Calculated properties

Zr$_{3}$SSe$_{5}$ (space group No. 156)
functional: GFN1-xTB (tight binding)
remark: doubtful: it relaxed to a cell whose proportions differ from the given one's by over 8%
volume: 24.0 Å³/atom

VInPF$_{6}$ (space group No. 143)
functional: r²SCAN
formation energy: -2.35 eV/atom

MgZrNi4 (space group F-43m)
functional: PBEsol
remark: without LO-TO splitting
highest zone-center phonon: 360 cm-1

ordered GeS$_{0.5}$Se$_{1.5}$ (space group No. 8), (001) plane strained biaxially by -3.6%, remaining dimensions unchanged
functional: r2SCAN+D3(BJ)
mean in-plane stress, positive in tension: -2.766 GPa

Ni$_{2}$Co$_{3}$Pd (space group No. 187), ε$_{biax}$ = -1.5% in the (11$\bar{2}$0) plane
functional: LDA+SOC
magnetic moment: 1.11 μB/atom

HfTa (space group No. 227), with the lattice vectors of HfW
functional: HSE06
lowest optical phonon at the zone centre (negative if imaginary): -85.80 cm⁻¹

Ag$_{2}$BaGeCl$_{6}$ (space group No. 146)
functional: PBEsol
remark: without LO-TO splitting
highest zone-center phonon: 231 cm-1

La$_{3}$AuGa$_{2}$ (space group No. 123), ε$_{biax}$ = -1.5% in the (001) plane
functional: PET-OMat-S (machine-learned potential)
lowest optical phonon at the zone centre (negative if imaginary): 48.95 cm⁻¹